DFT results

Calculations on an O atom (neighbours In at 2.09 Å (which has 5 O), In at 2.20 Å (6 O), In at 2.36 Å (5 O), In at 2.50 Å (6 O); 3.47 Å from the defect) at an O vacancy holding one H (charge 0; as H on metal; the missing O was bonded to 1 In, 1 Ga and 2 Zn; nearest metals Zn at 1.7 Å, In at 2.1 Å, Ga at 2.3 Å, Zn at 2.4 Å and In at 3.4 Å) in amorphous InGaZnO4 (cooled at 270 K/ps) with HSE06 on r2SCAN geometries (remark: a learned potential made the glass; it may ionize in a larger cell; this form is never the stable one in HSE06) yield a net s spin on the atom (in its PAW sphere) of 0.006 electrons and a net p spin on the atom (in its PAW sphere) of 0.041 electrons.